First-principles data

According to linear response in r2SCAN, rock-salt TiC has an electron-phonon coupling λ of 0.21.
According to linear response in r2SCAN, monoclinic Pt7Ho3Ge4 (C2/m, #12) has an electron-phonon coupling λ of 0.56.
At the linear response in r2SCAN level, tetragonal Ga7CdBa2 (P-4m2, #115) shows an electron-phonon coupling λ of 0.38.
At the linear response in r2SCAN level, trigonal Pr4Pb2Cl3 (P-3m1, #164) shows an electron-phonon coupling λ of 0.52.